LAK on r2SCAN geometries predicts that an O atom (bonded to 1 In, 1 Ga and 2 Zn; 3.42 Å from the defect) at an O vacancy (charge 0; the missing O was bonded to 1 Ga and 2 Zn; nearest metals Zn at 1.6 Å, Ga at 1.7 Å, Zn at 1.8 Å, Zn at 2.7 Å and Zn at 3.3 Å) in InGaZnO4 in the amorphous state (remark: such values missed their lab check; a learned potential made the glass) has a quadrupole coupling C_Q of ¹⁷O of 2.69 MHz.